Computed values

interstitial H in amorphous In2O3 (in cells of 150 atoms), 150-atom sample no. 1 / r2SCAN + transition-state theory (remark: a learned potential made the glass; the activation energy is too high, to judge by measurements on In-Ga-Zn oxides) / base-10 logarithm of the defect diffusivity in cm²/s at 100 °C in the +1 charge state: -17.7 / base-10 logarithm of the defect diffusivity in cm²/s at 200 °C in the +1 charge state: -14.3 / base-10 logarithm of the defect diffusivity in cm²/s at 300 °C in the +1 charge state: -12.1 / base-10 logarithm of the defect diffusivity in cm²/s at 400 °C in the +1 charge state: -10.5
interstitial H in amorphous In-Sn oxide (In:Sn = 9:1), 153-atom sample no. 6 / r2SCAN + transition-state theory (remark: a learned potential made the glass; the activation energy is too high, to judge by measurements on In-Ga-Zn oxides) / base-10 logarithm of the defect diffusivity in cm²/s at 100 °C in the +1 charge state: -19.5 / base-10 logarithm of the defect diffusivity in cm²/s at 200 °C in the +1 charge state: -15.8 / base-10 logarithm of the defect diffusivity in cm²/s at 300 °C in the +1 charge state: -13.3 / base-10 logarithm of the defect diffusivity in cm²/s at 400 °C in the +1 charge state: -11.6
hydrogen interstitial (H_i) in amorphous In-W oxide with In:W = 14:1, sample #5, 156 atoms / r2SCAN + transition-state theory (remark: a learned potential made the glass; the activation energy is too high, to judge by measurements on In-Ga-Zn oxides) / base-10 logarithm of the defect diffusivity in cm²/s at 100 °C in the +1 charge state: -19.9 / base-10 logarithm of the defect diffusivity in cm²/s at 200 °C in the +1 charge state: -15.8 / base-10 logarithm of the defect diffusivity in cm²/s at 300 °C in the +1 charge state: -13.2 / base-10 logarithm of the defect diffusivity in cm²/s at 400 °C in the +1 charge state: -11.4
hydrogen interstitial (H_i) in amorphous In-Sn oxide with In:Sn = 5:1, sample-averaged / DD-PBE0 + transition-state theory with r2SCAN prefactors (remark: a learned potential made the glass; the activation energy is too high, to judge by measurements on In-Ga-Zn oxides) / base-10 logarithm of the defect diffusivity in cm²/s at 100 °C in the +1 charge state: -19.3 / base-10 logarithm of the defect diffusivity in cm²/s at 200 °C in the +1 charge state: -15.6 / base-10 logarithm of the defect diffusivity in cm²/s at 300 °C in the +1 charge state: -13.2 / base-10 logarithm of the defect diffusivity in cm²/s at 400 °C in the +1 charge state: -11.4